Simulation summary

## gaseous MoOI2
ωB97M-V//ωB97X-D3(BJ) results
remark: the singlet is spin-contaminated, so the true gap may be twice this
energy of the singlet relative to the triplet: 28.8 kJ/mol

## the gas-phase dissociative ionization e⁻ + CF3NF2 → CF3 + NF2⁺ + 2 e⁻, parent molecule: pentafluoromethylamine
ωB97M-V//ωB97X-D3(BJ) results
thermochemical threshold energy at 0 K: 14.27 eV

## aluminum-doped tetragonal HfO2 (space group P42/nmc) with Al on 12.5% of its cation sites and compensating vacancies on 3.12% of its O sites, film constrained in plane to the (111) net of the polar phase, biaxially strained by +2%, own lowest-energy orientation, alloy modeled by one Hf28Al4O62 SQS
r2SCAN+rVV10 results
remark: not checked against measurements; the tetragonal cell is distorted, and is tetragonal only on average
shortest edge of the pseudocubic cell: 5.054 Å
middle edge of the pseudocubic cell: 5.056 Å
longest edge of the pseudocubic cell: 5.231 Å

## TiSi2 [Fddd, #70], off-center N_Si, a < b < c
LAK + defect scattering theory results
remark: not checked against measurements
residual resistivity in the dilute limit (averaged over directions): 28.2 μΩ cm per at.%

## GaN(0001) with H background coverage around the reaction site, reaction NH3(g) + CH3* → NH2* + CH4(g) (exchange with a surface group; the molecule's H atom bonds to the surface group's C atom, and the rest of the molecule stays on the surface) at a surface Ga atom, H coverage of 3/4 monolayer, adjacent Ga-H group, surface supercell of 1.05 nm²
r2SCAN+rVV10 results
remark: not checked against measurements; includes a rearrangement after desorption
desorption energy of the gaseous product: -0.06 eV

## dissociative electron ionisation of an isolated CH3CF2CH3 molecule into CH3CFCH3⁺, atomic fluorine and 2 outgoing electrons, parent molecule: 2,2-difluoropropane
CCSD(T)//ωB97X-D3(BJ) results
thermochemical threshold energy at 0 K: 12.36 eV

## Si(100)-2×1:Cl, with a single Cl on every dimer atom, reaction Cl* + MoO2Cl2 → MoO2Cl3* (bound by one of its O in the place of that Cl), 1.18 nm² supercell
HSE06-D3(BJ)//r2SCAN+rVV10 results
remark: not checked against measurements
reaction energy (from the separated reactants to the adsorbed products): -0.43 eV

## W(110) (clean surface), ordered monolayer of the alcohol C8H18O (R-OH → RO* + ½ H2, R = octyl)
rev-vdW-DF2 results
remark: this kind of calculation missed its lab check
packing density with the lowest energy per molecule (out of 3.54, 4.04 and 4.72): 3.54 molecules/nm²

## amorphous InGaZnO4, O atom (bonded to 1 In and 3 Zn; 3.41 Å from the defect) at an O vacancy (charge 0; the missing O was bonded to 2 In, 1 Ga and 1 Zn; nearest metals In at 1.8 Å, Zn at 1.9 Å, Ga at 2.2 Å, In at 2.7 Å and Zn at 3.2 Å)
HSE06 on r2SCAN geometries results
remark: such values missed their lab check; a learned potential made the glass
quadrupole coupling C_Q of ¹⁷O: 3.72 MHz

## Al [Fm-3m, #225], brittle cleavage along a (111) sheet of Rh solutes occupying Al lattice sites, 1 Rh per 4 primitive in-plane unit cells (planar density 3.63 × 10¹⁴ cm⁻²), electrically neutral cell, fracture plane between layers initially 2.30 Å apart
DFT (r2SCAN) results
traction (at a rigid opening of 0.25 Å): 12.7 GPa
traction (at a rigid opening of 0.45 Å): 15.6 GPa
traction (at a rigid opening of 0.49 Å): 15.6 GPa
traction (at a rigid opening of 0.65 Å): 14.8 GPa
traction (at a rigid opening of 0.9 Å): 11.6 GPa
traction (at a rigid opening of 1.4 Å): 6.43 GPa

## hawleyite (CdS), Ge_S center
hybrid DFT (HSE06) results
distance from the Ge atom to its nearest neighbour, Cd (charge -1): 2.51 Å
displacement of the Ge atom from the lattice site (charge -1): 0.12 Å

## Y2O3(111) (bixbyite, Ia-3, fluorinated surface, 3.1 F/nm²), reaction Y(hfac)2* + F* + Hhfac(g) → Y(hfac)3* + HF(g) at a top Y atom (originally bonded to 3 O and 3 F), 1.94 nm² surface cell
HSE06-D3(BJ)//r2SCAN+rVV10 results
remark: not checked against measurements; a state may be metastable
reaction energy of the ligand's uptake: 1.07 eV